With PBE, we obtain for PdNiIn2 (P21/m) a mean radius of the first coordination shell around the indium site of 2.793 Å.
Calculations on ordered Al₀.₅In₁.₅O₃ (Cm, No. 8) with PBEsol yield a mean radius of the first coordination shell around the indium site of 2.125 Å.